Computed values

Calculations on an O atom (of a hydroxyl; neighbours Ga at 1.91 Å (which has 4 O), In at 2.21 Å (6 O); H at 0.974 Å; 0.97 Å from the defect) at interstitial H (charge -1; as a hydroxyl; nearest metals Ga at 2.5 Å, Ga at 2.7 Å, In at 2.7 Å, Zn at 2.7 Å and Ga at 2.8 Å) in amorphous InGaZnO<sub>4</sub> with r2SCAN ΔSCF (remark: a learned potential made the glass; it may ionize in a larger cell; metals trap two of the electrons, and in HSE06 such forms are almost never as stable as charge +1; includes a lasting rearrangement of the glass; without the cell's charged background, about 0.2 eV higher per unit of positive charge) yield an O 1s XPS binding energy shift vs. the mean over O atoms in the defect-free film of 1.61 eV.